{"formula": "Ti2FePt", "sg": "P4/mmm, tetragonal", "xc": "RPA@PBEsol", "remark": "doubtful: it includes the strain energy of another functional's geometry", "E_f [eV per atom]": -0.57}